[DFT-r2SCAN] HfNiSi4 (C2/m): unit-cell edge length a = 6.385 Å, b = 3.688 Å, cell length c = 8.123 Å, theoretical density = 6.291 g cm⁻³, average nearest-neighbor distance = 2.369 Å, average bond length from Hf to its 8 closest atoms = 2.743 Å
[optB88-vdW] InAl5 (P4/mmm): density of states within about 0.2 eV of the Fermi energy = 0.455 states/eV per atom
[MS-PBEl] TiSnO4 (I-4m2): ΔHf = -2.3 eV/atom
[SevenNet-0 (machine-learned potential)] InMg5Zn (P4/mmm): GH = 11.07 GPa, VRH Young's modulus = 30.27 GPa, elastic stiffness c11 = 53.44 GPa, elastic stiffness c12 = 30.26 GPa, elastic stiffness c13 = 30.92 GPa, elastic stiffness c33 = 49.86 GPa
[DFT-r2SCAN] As3Ga7N2P2 (R3m), +1.5% biaxial strain in the (0001) plane: lowest ω_opt(Γ) (< 0 if imaginary) = 39.38 cm⁻¹
[DFT (LDA)] SbSO (I4/mmm): computed energy gap = 0.0 eV
[r2SCAN+rVV10] GeIrNi (P4/nmm): density of states within about 0.2 eV of the Fermi energy = 0.881 states/eV per atom
[DFT-r2SCAN] GeNTi2 (R-3m): phonon contribution to the basal-plane electrical resistivity at 300 K = 25.43 μΩ-cm, ρph(300 K) along c = 47.24 μΩ-cm, EPC constant λ = 0.664, electron mean free path at 300 K = 3.648 nm
[DFT-HSE06] HgScAu2Si2 (P-6m2), +3% biaxial strain in the (0001) plane: lowest ω_opt(Γ) (< 0 if imaginary) = 54.36 cm⁻¹
[HISS] ordered Sr0.5Ca1.5P (R-3m): density of states within about 0.4 eV of the Fermi energy = 0.394 states/eV per atom
[DFT-PBEsol] BiClS2Zn (C2/m): Debye temperature derived from elastic moduli = 257.4 K
[RPA@r2SCAN] LiBSnO4 (I-4): ΔHf = -2.2 eV/atom
[DFT-r2SCAN] ordered MgSe0.25Te0.75 (I-42m), +0.8% biaxial strain in the (001) plane: mean atomic volume = 32 Å^3/atom
[DFT (LDA)] layered perovskite F4MgRb2, +3% uniaxial strain along [100]: energy difference ΔE with respect to the unstrained lattice = 3.590 meV/atom, stress along the uniaxial loading direction (positive for tension) = 2.488 GPa
[rev-vdW-DF2] AuCs3I2 (I4/mmm), on the lattice of Rb3AuI2: computed lowest direct bandgap = 2.665 eV
[rMS-RPBEl] copper metasilicate (CuSiO3) (Pmma), +3% uniaxial strain along [010], other dimensions held (remark: not the ground state): highest spin magnetic moment among all atomic sites = 0.696 Bohr magnetons
[HSE06+D3] krypton (Kr) (P63/mmc), at 3 GPa: computed lowest direct bandgap = 8.938 eV; vs observed: Kr (solid, Fm-3m) at ambient pressure: band gap 11.7 eV
[DFT-HSE06] As2Ga7P3Sb2 (R3m), +3.6% shear strain between [11-20] and [0001]: computed lowest direct bandgap = 0.308 eV, energy difference ΔE with respect to the unstrained lattice = 3.857 meV/atom, shear stress τ = 1.463 GPa
[GAM] NiCuBi2 (P-3m1): lowest ω_opt(Γ) (< 0 if imaginary) = 63.53 cm⁻¹
[DFT-HSE06] YGaN2 (P2/m), on the lattice of ScGaN2: computed energy gap = 2.1 eV
[PET-MAD-S 1.6 (machine-learned potential)] GaInN4ScY (Pm): GH = 44.40 GPa, VRH Young's modulus = 120.1 GPa, maximum phonon frequency at Γ (simulation cell) = 640.8 cm⁻¹, enthalpy of mixing ΔH_mix from the Amm2 end members Sc2InGaN4 and Y2InGaN4 = 12.72 meV/atom, νH = 0.352, isotropic aggregate VP = 6.106 km/s
[DFT (LDA)] Mo4AlGeC2 (P-6m2): computed energy gap = 0.0 eV
[TM] ZnTiIrGa (F-43m): computed energy gap = 0.4 eV
[RPA@r2SCAN] AlKS2 (P-4m2): ΔHf = -1.5 eV/atom